Calculated properties

At the rev-vdW-DF2 level, LaPdP (space group P-6m2) shows a cell volume per atom of 21 A^3/atom.